Formula, Case, Theory, Remark, "Solute binding energy at the most stable site relative to a substitutional site in bulk RuAl, negative if bound [eV]"
S_Al at the Σ5 (310)[001] STGB of CsCl-type RuAl, one solute atom per 0.84 nm², r²SCAN, not checked against measurements, -0.81